{"formula": "hydroxylated α-Al2O3(0001) surface with 5.1 terminal and 5.1 bridging OH groups per nm²", "case": "C atom (bonded to 3 H and O) of intact adsorbed MeOH, θ = 0.73 nm⁻²", "xc": "r²SCAN ΔSCF on r²SCAN+rVV10 geometries", "remark": "a bond of the surface opens", "EB(C 1s) (adsorbate-free surface E_vac = 0, calibrated to one experimental line) [eV]": 293.03}
{"formula": "fluorinated monoclinic HfO2(-111) with a surface F density of 18.3 × 10¹⁴ cm⁻²", "case": "C atom (bonded to 3 H and Si; one of 3 alike) of intact adsorbed SiMe3(OMe), θ = 0.76 nm⁻²", "xc": "HSE06 ΔSCF on r²SCAN+rVV10 geometries", "remark": "its lab check passed, but had no case like this; the surface is metastable, as it has a lower form; a bond of the surface opens", "EB(C 1s) (adsorbate-free surface E_vac = 0, calibrated to one experimental line) [eV]": 290.92}